[DFT (r2SCAN)] PdCrSnO6 (P42nm, No. 102): electrons per atom (filled shells, Pd 4d) = 7.8, band centre from the valence band top (filled shells, Pd 4d) = -4.18 eV, electrons per atom (filled shells, Cr 3d) = 3.9, band centre from the valence band top (filled shells, Cr 3d) = -3.07 eV, electrons per atom (filled shells, Sn 5s) = 0.6, band centre from the valence band top (filled shells, Sn 5s) = -7.09 eV
[DFT (r2SCAN)] Ni5Zn (Cmmm, No. 65): net magnetic moment = 0.46 μB/atom